DFT results

* the gas-phase reaction SeH(NHtBu) → SeH + NHtBu: PBE0-D3(BJ) reactant Se-N distance to the leaving group 1.836 Å, cumulative Wiberg-Mayer bond order of the leaving ligand to the remaining fragment 0.98, relaxed force constant (1/compliance constant) of the scissile bond 283 N/m, net Bader charge on the leaving group in the reactant -0.31 e, electronic dissociation energy with fragments kept at their geometries in the reactant 249 kJ mol⁻¹
* gas-phase reaction SeMe(NHtBu) → SeMe + NHtBu: PBE0-D3(BJ) reactant Se-N distance to the leaving group 1.851 Å, cumulative Wiberg-Mayer bond order of the leaving ligand to the remaining fragment 0.96, relaxed force constant (1/compliance constant) of the scissile bond 269 N/m, net Bader charge on the leaving group in the reactant -0.33 e, electronic dissociation energy with fragments kept at their geometries in the reactant 251 kJ mol⁻¹